At the r2SCAN level, Rb2In2B2P4O16(OH)2 (P-1) shows a C44 of 37.4 GPa, a C55 of 36.4 GPa, a C66 of 45.3 GPa, a C14 of -10.1 GPa, a C15 of 2.1 GPa and a C16 of -0.2 GPa.

At the r2SCAN level, RuZnGe4 (I4/mcm) shows a C11 of 237 GPa, a C12 of 47.0 GPa, a C13 of 54.3 GPa, a C33 of 276 GPa, a C44 of 57.0 GPa and a C66 of 78.5 GPa.

According to r²SCAN+rVV10, ordered Ba3Sb0.5P1.5 (P21/m) has a C46 of -0.3 GPa.

According to r2SCAN, WAl (P4/nmm) has a C11 of 328 GPa, a C12 of 137 GPa, a C13 of 137 GPa, a C33 of 316 GPa, a C44 of 153 GPa and a C66 of 144 GPa.

According to r²SCAN+U, AgVO(AsO4) (C2/c) has a C11 of 148 GPa, a C12 of 86.0 GPa, a C13 of 68.2 GPa, a C22 of 225 GPa, a C23 of 87.8 GPa and a C33 of 236 GPa.

According to r²SCAN+rVV10, C16H20N2 (P21/c) has a C11 of 14.3 GPa, a C12 of 11.3 GPa, a C13 of 10.8 GPa, a C22 of 14.5 GPa, a C23 of 8.0 GPa and a C33 of 21.2 GPa.

According to r2SCAN, La2YMg3Ir2Pt (Amm2) has a C44 of 28.8 GPa, a C55 of 41.1 GPa and a C66 of 45.2 GPa.

At the r²SCAN+rVV10 level, La4AuPS2 (P2/m) shows a C11 of 113 GPa, a C12 of 51.5 GPa, a C13 of 64.1 GPa, a C22 of 116 GPa, a C23 of 62.3 GPa and a C33 of 106 GPa.